Computed values

SiHCl₃ on Rh(111) / rev-vdW-DF2 (remark: some starts fell apart, so it may be short-lived) / smallest bond length between Cl of the adsorbate and Rh of the surface 2.77 angstrom / longest Cl-Si bond length in the adsorbate 2.06 angstrom / r(Si–H) within the adsorbate 1.48 angstrom